DFT results

formula & functional & shortest bond from adsorbate Sc to surface Al [Å] & shortest bond from adsorbate Sc to surface Sc [Å] & shortest bond from adsorbate C to surface Sc [Å] & shortest bond from adsorbate Cl to surface Sc [Å] & Sc-C bond length within the adsorbate [Å] & C-H bond length within the adsorbate [Å] \\
\hline
Sc(CH3)Cl2 adsorbed on Al/Sc-terminated Al3Sc(111) & rev-vdW-DF2 & 2.82 & 3.55 & 2.55 & 2.60 & 2.27 & 1.11 \\